Computed values

Within HSE06, neutral Ge(V) (site 3 of 4) in V6WGe (Amm2) (32-atom cell, from the pure elements) (remark: doubtful: it includes the strain energy of another functional's geometry) is found to have a defect formation energy of 0.0 eV. Within r2SCAN+D3(BJ), neutral V(Te) (site 2 of 5) in Mg2Cd4SeTe5 (Pmm2) (24-atom cell, from the pure elements) (remark: doubtful: it includes the strain energy of another functional's geometry) is found to have a defect formation energy of 3.3 eV. Within PBEsol, neutral Ag(Pd) (next to 2 Ag and 10 Pd) in Pd3Ag (Cmmm) (32-atom cell, Ag-rich) is found to have a defect formation energy of 0.0 eV. Neutral P(i) in ordered In0.875Al0.125P (Fmm2) (32-atom cell, from the pure elements) was studied in AM05 (remark: doubtful: it includes the strain energy of another functional's geometry), where its defect formation energy equals 3.1 eV. A neutral Sc-on-Hf antisite in ScHfPtPd (F-43m) (32-atom cell, from the pure elements) was studied in HSE06 (remark: doubtful: it includes the strain energy of another functional's geometry), where its defect formation energy equals -0.8 eV. Within PBEsol, neutral Se(S) (site 1 of 3) in Pb2Sn2S3Se (P4mm) (32-atom cell, from the pure elements) is found to have a defect formation energy of 0.0 eV. Within LDA, neutral O(i) in MgZnIn4O8 (R3m) (28-atom cell, from the pure elements) (remark: doubtful: it includes the strain energy of another functional's geometry) is found to have a defect formation energy of 1.2 eV. Within PBEsol, neutral V(Cl) (site 1 of 3) in TlZnCl3 (Cc) (30-atom cell, from the pure elements) is found to have a defect formation energy of 3.3 eV. Within OFR2, neutral Al(Ir) in Ir2RhAl3 (P4/mmm) (24-atom cell, from the pure elements) is found to have a defect formation energy of 2.5 eV. Within PBEsol, neutral V(O) (next to 1 Ag, 2 Pt and 1 Sc) in ScAgPtO4 (Imma) (28-atom cell, from the pure elements) is found to have a defect formation energy of 2.2 eV. Neutral V(Se) (next to 3 Hf) in Hf2SnSe6 (C2/m) (27-atom cell, from the pure elements) was studied in optB88-vdW, where its defect formation energy equals 2.3 eV. Neutral V(Se) in ScSeS (P-1) (36-atom cell, from the pure elements) was studied in HSE06 (remark: doubtful: it includes the strain energy of another functional's geometry), where its defect formation energy equals 0.1 eV. Neutral Ge(P) in BeGePAs (I212121) (64-atom cell, from the pure elements) was studied in SOGGA (remark: doubtful: it includes the strain energy of another functional's geometry), where its defect formation energy equals 1.2 eV. Neutral V(In) in Ni2CuIn (I-4m2) (32-atom cell, from the pure elements) was studied in r2SCAN, where its defect formation energy equals 2.3 eV. Within HSE06, neutral V(Sb) (site 2 of 2) in ordered Ga0.5Al0.5Sb (C222) (24-atom cell, from the pure elements) (remark: doubtful: it includes the strain energy of another functional's geometry) is found to have a defect formation energy of 3.6 eV. Neutral V(Hf) in HfPt6Cu (P4/mmm) (32-atom cell, from the pure elements) was studied in HSE06 (remark: doubtful: it includes the strain energy of another functional's geometry), where its defect formation energy equals 6.3 eV.